First-principles data

GeBi3SbTe7 in P3m1, neutral Te vacancy (site 3 of 7), 36-atom cell, from the pure elements
functional: SevenNet-l3i5 (machine-learned potential)
remark: doubtful: it includes the strain energy of another functional's geometry
formation energy: 1.19 eV

InGa3TeSe3 in P3m1, neutral selenium vacancy (site 1 of 3), biaxially strained by -2.4% in the (0001) plane (ordered-cell indices), supercell of 32 atoms, chemical potentials of the pure elements
functional: DFT-LDA
remark: doubtful: it includes the strain energy of another functional's geometry
formation energy: 3.12 eV

W4Se5Te3 in P1, neutral Se-on-Te antisite (site 1 of 3), 24-atom cell, from the pure elements
functional: rVV10
formation energy: -0.74 eV

ordered GaSe0.75S0.25 in P3m1, neutral sulfur vacancy, 32-atom supercell, referenced to the pure elements
functional: vdW-DF-cx
remark: doubtful: it includes the strain energy of another functional's geometry
formation energy: 3.34 eV